Simulation summary

formula & space group & experimental value & method & result \\
\hline
MnAu$_{3}$ & I4/mmm, no. 139 & - & PBE & density 15.54 g/cm3; energy relative to competing phases 21 meV per atom; atomization energy per atom 3.32 eV/atom; D(E$_{F}$) 0.44 per eV per atom \\
tetragonal RbCrF3 perovskite & I4/mcm & - & r2SCAN+U & density 4.21 g/cm3; energy relative to competing phases 34 meV per atom \\
Nb$_{2}$O$_{3}$I$_{4}$ & P2$_{1}$/m, no. 11 & - & r2SCAN+rVV10 & density 5.33 g/cm3; energy relative to competing phases 20 meV per atom; atomization energy per atom 4.74 eV/atom \\
SrAl2O(BO3)2 & R32 & - & r²SCAN & density 2.73 g/cm3; energy relative to competing phases 22 meV per atom; atomization energy per atom 6.50 eV/atom \\
NaFePdF$_{6}$ & R3, no. 146 & - & r2SCAN+rVV10 & density 4.07 g/cm3; energy relative to competing phases 32 meV per atom; atomization energy per atom 4.06 eV/atom \\
KVCl6 & F-43m & - & r2SCAN+rVV10 & density 2.33 g/cm3; energy relative to competing phases 42 meV per atom; atomization energy per atom 3.24 eV/atom \\
Cs2MgPd3Tl4 & R-3m & - & r²SCAN & density 7.79 g/cm3; energy relative to competing phases 32 meV per atom; atomization energy per atom 2.68 eV/atom; D(E$_{F}$) 0.20 per eV per atom \\
AlCrF$_{5}$ & C2/m, no. 12 & - & r2SCAN+U+rVV10 & density 3.42 g/cm3; energy relative to competing phases 23 meV per atom \\
La$_{2}$MgZn & Fm$\bar{3}$m, no. 225 & - & r²SCAN & density 5.31 g/cm3; energy relative to competing phases 42 meV per atom; atomization energy per atom 2.95 eV/atom; D(E$_{F}$) 0.99 per eV per atom \\
CuMnO(SO$_{4}$) & C2/c, no. 15 & - & r²SCAN & density 4.17 g/cm3; energy relative to competing phases 79 meV per atom; atomization energy per atom 4.44 eV/atom; D(E$_{F}$) 0.21 per eV per atom \\
Zr$_{5}$CuBi$_{3}$ & P6$_{3}$/mcm, no. 193 & - & r²SCAN & density 9.66 g/cm3; energy relative to competing phases -78 meV per atom; atomization energy per atom 4.84 eV/atom; D(E$_{F}$) 0.50 per eV per atom \\
Pd$_{2}$AgZn & P4/mmm, no. 123 & - & r²SCAN & density 10.69 g/cm3; atomization energy per atom 3.52 eV/atom; D(E$_{F}$) 0.23 per eV per atom \\
BaRhN & P63/mmc & - & r2SCAN+rVV10 & density 5.53 g/cm3; energy relative to competing phases 36 meV per atom; atomization energy per atom 4.85 eV/atom; D(E$_{F}$) 0.14 per eV per atom \\
Ta2NbN3 & P-62m & - & r²SCAN & density 12.09 g/cm3; atomization energy per atom 7.48 eV/atom; D(E$_{F}$) 0.10 per eV per atom \\
Cs$_{4}$SnF$_{6}$ & Cm, no. 8 & - & r2SCAN+rVV10 & density 4.64 g/cm3; energy relative to competing phases 50 meV per atom; atomization energy per atom 3.88 eV/atom \\
Pr4Mn3GeO12 & P-1 & - & r2SCAN+U & density 6.77 g/cm3 \\
La5Os4Cu4Br2 & P-3m1 & - & PBE & density 8.00 g/cm3; atomization energy per atom 5.26 eV/atom; D(E$_{F}$) 0.74 per eV per atom \\
MoCrC & Pna2$_{1}$, no. 33 & - & r²SCAN & density 7.77 g/cm3; D(E$_{F}$) 0.59 per eV per atom \\
Mg$_{3}$Pd & Cmcm, no. 63 & - & r²SCAN & density 3.87 g/cm3; energy relative to competing phases 33 meV per atom; atomization energy per atom 2.69 eV/atom; D(E$_{F}$) 0.33 per eV per atom \\
Ag$_{3}$BS$_{3}$ & R3c, no. 161 & - & r²SCAN & density 5.16 g/cm3; atomization energy per atom 3.62 eV/atom \\
PbO & Aem2, no. 39 & PbO (phase not stated): density = 9.5 g/cm³ (given as specific gravity) & optB86b-vdW & density 9.77 g/cm3; energy relative to competing phases 21 meV per atom \\
K$_{2}$SiO$_{3}$ & Cmcm, no. 63 & K2SiO3 (orthorhombic): density = 2.417 g/cm³ & r²SCAN & density 2.59 g/cm3; energy relative to competing phases 20 meV per atom; atomization energy per atom 5.00 eV/atom \\
WSiB & Pnma & - & r²SCAN & density 10.39 g/cm3; atomization energy per atom 6.31 eV/atom; D(E$_{F}$) 0.357 per eV per atom \\
gamma-MnO(OH) & P2$_{1}$/c, no. 14 & density = 4.32 g/cm³ (manganite, average for natural mineral samples) & r²SCAN & density 4.32 g/cm3; atomization energy per atom 4.52 eV/atom \\
ThGeO4 & I41/amd & density = 7.16 g/cm³ (zircon (β), X-ray density) & r²SCAN & density 7.07 g/cm3; energy relative to competing phases -4 meV per atom \\
NaCaBi & F$\bar{4}$3m, no. 216 & - & r2SCAN+rVV10 & density 4.37 g/cm3; atomization energy per atom 2.78 eV/atom \\
Ti$_{4}$CoBi$_{2}$ & I4/mcm, no. 140 & - & PBE & density 8.12 g/cm3; energy relative to competing phases -89 meV per atom; atomization energy per atom 4.79 eV/atom; D(E$_{F}$) 0.54 per eV per atom \\
Li2YSi & Cmcm & - & PBE & density 2.96 g/cm3; atomization energy per atom 3.34 eV/atom; D(E$_{F}$) 0.62 per eV per atom \\
Hf$_{2}$RuPt & Fm$\bar{3}$m, no. 225 & - & r²SCAN & density 15.44 g/cm3; energy relative to competing phases 206 meV per atom; atomization energy per atom 7.01 eV/atom; D(E$_{F}$) 0.78 per eV per atom \\
WCl$_{4}$ & P$\bar{1}$, no. 2 & WCl4 (orthorhombic): density = 4.624 g/cm³ & r2SCAN+U+rVV10 & density 4.37 g/cm3; energy relative to competing phases 33 meV per atom \\
KZn2I5 & C2 & - & r²SCAN & density 3.84 g/cm3; energy relative to competing phases 31 meV per atom; atomization energy per atom 2.19 eV/atom \\
potassium bromosodalite (K$_{4}$Al$_{3}$Si$_{3}$O$_{12}$Br) & - & - & r²SCAN & density 2.44 g/cm3; energy relative to competing phases 3 meV per atom; atomization energy per atom 5.70 eV/atom \\